DFT results

Crystal  Case  Theory  Remark  Result
Ti(OMe)4 adsorbed on amorphous SiO2 with 4.1 OH per nm²  coverage 0.69 per nm², intact  r²SCAN+rVV10  this method missed its lab check; one small patch, and a learned potential made the glass; counts from the monomer, though the vapour can be largely dimers; the surface is metastable, as it has a lower form  adsorption energy E_ads (negative = exothermic) -1.45 eV
O₃ on pristine hexagonal wurtzite ZnO(101̄0)  coverage 0.75 per nm², intact  RPBE-D3//r²SCAN+rVV10  the gap nearly closes, so it's sensitive to the cell and method  adsorption energy E_ads (negative = exothermic) -0.84 eV
TiCl4 adsorbed on hydroxylated β-Ga2O3(010), with 5.8 terminal OH and 5.8 bridging OH per nm²  coverage 0.73 per nm², intact  ωB97M-V//r²SCAN+rVV10  not checked against measurements  adsorption energy E_ads (negative = exothermic) -1.87 eV
C₂H₆ on H-terminated Si(111), all top-layer Si dangling bonds capped by H  coverage 0.87 per nm², intact  RPBE-D3//r²SCAN+rVV10  not checked against measurements  adsorption energy E_ads (negative = exothermic) -0.17 eV
SiH₄ adsorption complex on clean Cu(111)  coverage 1.14 per nm², intact  vdW-DF2  the same calculation in r2SCAN+rVV10 missed its lab check  adsorption energy E_ads (negative = exothermic) -0.19 eV
WCl₅ adsorption complex on clean Rh(111)  coverage 1.01 per nm², intact  r²SCAN+rVV10  this method missed its lab check; the clean slab may have lower forms; at best metastable, as a reacted form is lower in r2SCAN+rVV10  adsorption energy E_ads (negative = exothermic) -4.59 eV
adsorbed AlCl₃ on a fluorinated monoclinic ZrO₂ (1̄11) surface carrying 18.0 F atoms per nm²  coverage 0.75 per nm², intact  RPA+rSE@PBEsol//r²SCAN+rVV10  not checked against measurements; counts from the monomer, though the vapour can be largely dimers; the surface is metastable, as it has a lower form; a bond of the surface opens  adsorption energy E_ads (negative = exothermic) -1.40 eV
Ru(EtCp)(dmpd) adsorbed on Ru(0001) precovered with 7.5 NH per nm²  1.59 nm² cell, dmpd: 2,4-dimethylpentadienyl  RPBE//rev-vdW-DF2  the same calculation in rev-vdW-DF2 missed its lab check on clean surfaces  E_ads (negative if bound) 0.60 eV
NF₃ adsorption on Ge(100)-2×1 with a single H on each atom of every dimer  coverage 0.78 per nm², intact  r²SCAN+rVV10  not checked against measurements; at best metastable, as a reacted form is lower in r2SCAN+rVV10  adsorption energy E_ads (negative = exothermic) -0.19 eV
SiH3(NMe2) adsorbed on bare TiN(100)  coverage 0.86 per nm², intact  vdW-DF2  the same calculation in r2SCAN+rVV10 missed its lab check  adsorption energy E_ads (negative = exothermic) -0.89 eV
InCl₃ on the hydroxylated (1̄11) facet of monoclinic-phase HfO₂ bearing both terminal (2.3 nm⁻²) and bridging (2.3 nm⁻²) OH  coverage 0.76 per nm², intact  RPBE-D3//r²SCAN+rVV10  not checked against measurements; counts from the monomer, though the vapour can be largely dimers  adsorption energy E_ads (negative = exothermic) -1.97 eV
MoF₆ on F-precovered Mo(110) (10.7 F/nm²)  1.12 nm² cell  RPBE//rev-vdW-DF2  the same calculation in rev-vdW-DF2 missed its lab check on clean surfaces; the layer rearranges into a higher form than its reference, and a lower one may exist; the layer has a lower arrangement that the search missed  E_ads (negative if bound) -0.54 eV; change in adsorption energy relative to the clean surface (positive = weaker binding) 0.92 eV
atomic Cl adsorbed on Si-terminated MnP-type RhSi(011) (axes b < a < c)  -  RPBE//rev-vdW-DF2  the same calculation in rev-vdW-DF2 missed its lab check  E_ads (negative if bound) -3.30 eV; formation energy relative to HCl(g) and H₂(g) -1.10 eV
SiH3N(CH3)2 adsorbed on Ru/Si-terminated CsCl-type RuSi(110)  -  RPBE//rev-vdW-DF2  the same calculation in rev-vdW-DF2 missed its lab check  E_ads (negative if bound) -0.89 eV; E_f (vs. CH₄(g), NH₃(g), SiH₄(g), H₂(g)) 1.25 eV
CH₃Cl on the Al-terminated (110) surface of Al₃Ti  -  rev-vdW-DF2  this method missed its lab check  E_ads (negative if bound) -0.32 eV; formation energy w.r.t. CH₄(g) + HCl(g) + H₂(g) 0.53 eV
Si(CH3)3(N(C(CH3)(NCH(CH3)2))(CH(CH3)2)) adsorbed on Co(0001)  -  rev-vdW-DF2  this method missed its lab check  E_ads (negative if bound) -0.95 eV; E_f (vs. CH₄(g), NH₃(g), SiH₄(g), H₂(g)) 6.31 eV
atomic O adsorbed on fluorinated α-Al2O3(0001), with 5.1 terminal F and 5.1 bridging F per nm²  coverage 0.73 per nm²  r²SCAN+rVV10  not checked against measurements; a bond of the surface opens  adsorption energy E_ads (negative = exothermic) -1.33 eV; adsorption energy E_ads, with ½ E(O₂) as the adsorbate reference 1.50 eV
O2 adsorbed on hydroxylated bixbyite Y2O3(111), with 3.1 bridging OH per nm²  coverage 0.52 per nm², intact  HSE06-D3//r²SCAN+rVV10  not checked against measurements; the gap nearly closes, so it's sensitive to the cell and method  adsorption energy E_ads (negative = exothermic) -0.12 eV
SiMe3(NHSiMe3) adsorbed on amorphous Si2N2O with 1.7 NH2, 3.4 OH and 3.4 NH per nm²  coverage 0.85 per nm², intact  ωB97M-V//r²SCAN+rVV10  not checked against measurements; one small patch, and a learned potential made the glass; the surface is metastable, as it has a lower form  adsorption energy E_ads (negative = exothermic) -0.92 eV
Ru(EtCp)2 adsorbed on β-Si3N4(0001) with 6.0 F and 6.0 NH per nm²  coverage 0.67 per nm², intact  r²SCAN+rVV10  not checked against measurements  adsorption energy E_ads (negative = exothermic) -0.74 eV
Pt(CH₂CHCH₂)₂/PtSi(011), Si-terminated, axes b < a < c  -  optB88-vdW//rev-vdW-DF2  the same calculation in rev-vdW-DF2 missed its lab check  E_ads (negative if bound) -3.94 eV; formation energy (reference species: Pt(s), CH₄(g), H₂(g)) 3.63 eV
SiMe3(NEt2) adsorbed on bare monoclinic WO3(001)  coverage 0.92 per nm², intact  RPBE-D3//r²SCAN+rVV10  not checked against measurements; the gap nearly closes, so it's sensitive to the cell and method; at best metastable, as a reacted form is lower in r2SCAN+rVV10  adsorption energy E_ads (negative = exothermic) -1.12 eV
C₂H₄ on CH₃C/Ir(111) at a precoverage of 3.9 CH₃C/nm²  1.03 nm² cell  RPBE//rev-vdW-DF2  the same calculation in rev-vdW-DF2 missed its lab check on clean surfaces  E_ads (negative if bound) -0.15 eV; change in adsorption energy relative to the clean surface (positive = weaker binding) 0.45 eV
Ti(N(CH3)2)2Cl2 adsorbed on Si-terminated C54-TiSi2(111) precovered with 17.6 Si per nm²  1.36 nm² cell  r²SCAN+rVV10//rev-vdW-DF2  the same calculation in rev-vdW-DF2 missed its lab check on clean surfaces; the surface itself rearranges; the layer rearranges into a lower form than its reference; the layer has a lower arrangement that the search missed; the search may have missed a lower arrangement of the layer  E_ads (negative if bound) -0.82 eV
MoF₆ adsorbed on the clean β-Mo₂N(001) surface  coverage 0.69 per nm², intact  rev-vdW-DF2  the same calculation in r2SCAN+rVV10 missed its lab check; partly dissociated, with a bond stretched by over 18%; the surface is metastable, as it has a lower form  adsorption energy E_ads (negative = exothermic) -3.73 eV
O/monolayer MoS₂ (freestanding)  coverage 0.72 per nm²  RPA@PBEsol//r²SCAN+rVV10  not checked against measurements  adsorption energy E_ads (negative = exothermic) -2.77 eV
SiH(NMe2)3 adsorbed on bare RuAl(110)  coverage 1.00 per nm², intact  rev-vdW-DF2  the same calculation in r2SCAN+rVV10 missed its lab check; at best metastable, as a reacted form is lower in r2SCAN+rVV10  adsorption energy E_ads (negative = exothermic) -1.43 eV
atomic I adsorbed on Sc/Si-terminated ScSi(010) (axes c < a < b)  -  optB88-vdW//rev-vdW-DF2  the same calculation in rev-vdW-DF2 missed its lab check; the program warned about an electronic state  E_ads (negative if bound) -3.90 eV; formation energy relative to HI(g) and H₂(g) -2.83 eV
adsorbed O atom on the bare (110) surface of GaP  coverage 0.80 per nm²  HSE06-D3//r²SCAN+rVV10  the same calculation in r2SCAN+rVV10 missed its lab check; a bond of the surface opens  adsorption energy E_ads (negative = exothermic) -4.51 eV; adsorption energy E_ads, with ½ E(O₂) as the adsorbate reference -1.79 eV
Sc(N(CH3)2)3 adsorbed on Al/Sc-terminated Al3Sc(111)  -  optB88-vdW//rev-vdW-DF2  the same calculation in rev-vdW-DF2 missed its lab check  E_ads (negative if bound) -2.93 eV; E_form using solid Sc and CH₄, NH₃ and H₂ gases as references 1.61 eV
AlF2I adsorbed on Al/Ir-terminated IrAl(110)  -  optB88-vdW//rev-vdW-DF2  the same calculation in rev-vdW-DF2 missed its lab check; a pose with a barely broken bond is lower; some starts fell apart, so it may be short-lived  E_ads (negative if bound) -2.63 eV; E_form using solid Al and HF, HI and H₂ gases as references -6.32 eV
MoO2Cl adsorbed on Mo/Si-terminated tetragonal MoSi2(110)  -  optB88-vdW//rev-vdW-DF2  the same calculation in rev-vdW-DF2 missed its lab check  E_ads (negative if bound) -4.44 eV; E_form using solid Mo and HCl, H₂O and H₂ gases as references -2.98 eV